DFT results

Crystal & Symmetry & Functional & Near-Fermi-level density of states (DOS, window half-width ≈ 0.4 eV) [states/eV per atom] \\
\hline
Sc2PBr2Cl & Pmmm & r²SCAN & 0.281 \\